Computed values

near-interface Ga dangling bond with three N back-bonds at SiO2 on both polar faces of GaN, 0.7 Å into the GaN from interface 1, the Ga face, (0001), of GaN against SiO2, total charge 0, reaction: among the atoms of Ga-H + H′2, a step that breaks Ga-O, Ga-H and H-H and forms Ga-H and H-H | HISS (remark: one path at one site in one model; the products have a lower arrangement; not checked against measurements) | energy difference between final and initial states, E_f − Ei 0.52 eV
amorphous 2:3:1 indium-gallium-zinc oxide, O atom (bonded to 2 In and 1 Ga at 1.86 to 2.20 Å), melt-quench model no. 4, without defects | r2SCAN (remark: such values missed their lab check; a learned potential made the glass) | ¹⁷O quadrupole coupling C_Q (eQV_zz/h) 5.08 MHz | ηQ 0.25
slab of GaN(10-10) with one NH2 adsorbed at each top-layer Ga site and one H at each top-layer N site, etch step *Ga + *NH + HF(g) + HF(g) → *Ga-F + *NH-H + HF(g) (HF splitting its H-F bond over Ga and NH, with a second HF as the proton's relay), computational cell spanning 0.99 nm² in the surface plane | RPBE//r2SCAN+rVV10 (remark: not checked against measurements; other bonds change too) | ΔE (separated reactants → separated products) 0.20 eV
purple plague in Fm-3m, Br bound to the Au vacancy, Br coordinated by 8 Al, vacancy formation energy included, Br from HBr releasing H2, removed Au referenced to elemental Au | r2SCAN+rVV10 on rescaled r2SCAN geometries (remark: not checked against measurements) | E_sol (no ZPE) 3.16 eV | ZPE-corrected solution energy (ZPE from r2SCAN) 3.15 eV
hydroxyl-terminated monoclinic HfO2(-111) with 2.3 terminal and 2.3 bridged OH per nm², band of the skeletal bend at W bonded to five F and two O (mixed with the skeletal bend at Hf bonded to F and six O; one mode per cell) at the reacting site after the step O-H* + WF6 → O-WF5* + HF, cell covering 1.3 square nanometres | PBEsol (remark: such values missed their lab check in r2SCAN+rVV10; other bonds also changed, which the equation doesn't show; the product may have lower forms; less sure, as it couples to atoms that were held) | vibrational frequency in the harmonic approximation 312 cm-1
substrate-free HfO2 film with a thickness of 6 cation layers, cut parallel to the (001) plane of the polar Pca21 crystal, polar axis c, 1×2 cell, with 2 × (OH⁻ added on the positive face and H⁺ added on the negative face), doped with 1 Y for Hf and 1 interstitial H per 52 Å² cell, dopants in the middle layers | r2SCAN on r2SCAN+rVV10 geometries (remark: not checked against measurements; includes a rearrangement of a face) | solution energy, taking up bixbyite Y2O3 and H2O and giving off monoclinic HfO2 -0.164 eV per Y
Ti-doped t-Hf0.5Zr0.5O2 (P42/nmc, 12.5% Ti on cation sites), in-plane lattice fixed to the polar phase's (111) plane at +2% biaxial strain, most stable orientation of this phase, one Hf14Zr14Ti4O64 special quasirandom structure | LDA (remark: not checked against measurements; the tetragonal cell is distorted, and is tetragonal only on average) | smallest of the three pseudocubic lattice parameters 5.001 Å | pseudocubic lattice parameter bpc, with apc ≤ bpc ≤ cpc 5.022 Å | longest pseudocubic lattice constant 5.189 Å
O_i defect in amorphous Ga-Zn oxide, cation ratio Ga:Zn = 2:1, at a site where it rests at charge 0 as a peroxide ion, with O bonded to Ga at 1.96 Å, Zn at 2.02 Å, and O bonded to Zn at 1.98 Å, Ga at 1.98 Å, Fermi level at the conduction band minimum, against ½O2 | HISS (remark: a learned potential made the glass; not checked against measurements, and a related check on crystals missed; a single hole may be bound too weakly; one site in one model; includes a lasting rearrangement of the glass) | ΔEf (charge -1) -0.19 eV